Computed values

compound  case  functional  remark  isotropic hyperfine coupling constant of ¹⁷⁷Hf [MHz]  dipolar ¹⁷⁷Hf hyperfine coupling constant T (A∥ = a_iso + 2T) [MHz]
m-hafnium dioxide  complex of F at the O position and La at the Hf position, charge -1, spin 1/2, on the O site with 3 Hf at a mean 2.08 Å, about C1 symmetry, nucleus: Hf with 7 O at 2.05 to 2.23 Å, 3.54 Å from the atom with the most spin  DD-PBE0 on HSE06 geometries  hardly checked against measurements for such a metal; this charge is never the stable one; the orbital term is left out, and may be large; the isotropic part lacks core polarization  13.1  -0.37